Computed values

When BaZn2O3 [Cmc21] is calculated with the study of doping limits (r2SCAN, against HSE06's band edges), the p-type dopability limit above the valence band edge is 0.44 eV, the n-type doping limit below the conduction band minimum is 0.26 eV and the min(n-type doping limit below CBM, p-type doping limit above VBM) is 0.26 eV.
When BaSr3Zr4O12 [Pm] is calculated with the study of doping limits (r2SCAN, against HSE06's band edges), the p-type dopability limit above the valence band edge is 1.14 eV.
We ran the study of doping limits (r2SCAN+rVV10, against HSE06's band edges) on AlGeTe [R-3m] and found that its p-type dopability limit above the valence band edge is -0.66 eV.
When Cs2In4O7 [P-31m] is calculated with the study of doping limits (r2SCAN, against HSE06's band edges), the p-type dopability limit above the valence band edge is 0.96 eV and the n-type doping limit below the conduction band minimum is 0.61 eV.
When Ti(CO3)2 [Pa-3] is calculated with the study of doping limits (r2SCAN+rVV10, against HSE06's band edges), the p-type dopability limit above the valence band edge is 1.27 eV and the n-type doping limit below the conduction band minimum is -0.17 eV.
When tetragonal InMgCuTe3 [No. 122] is calculated with the study of doping limits (r2SCAN, against HSE06's band edges), the p-type dopability limit above the valence band edge is 0.35 eV, the n-type doping limit below the conduction band minimum is 0.37 eV and the larger of the doping-limit offsets E_C − E_lim(n) and E_lim(p) − E_V is 0.37 eV.
When tetragonal Zn3CdSe4 [No. 121] is calculated with the study of doping limits (r2SCAN, against HSE06's band edges), the p-type dopability limit above the valence band edge is -0.36 eV and the n-type doping limit below the conduction band minimum is -0.34 eV.
We ran the study of doping limits (r2SCAN, against HSE06's band edges) on monoclinic Ga5As3Te3 [No. 8] and found that its p-type dopability limit above the valence band edge is 0.45 eV, its n-type doping limit below the conduction band minimum is -0.13 eV and its larger of the doping-limit offsets E_C − E_lim(n) and E_lim(p) − E_V is 0.45 eV.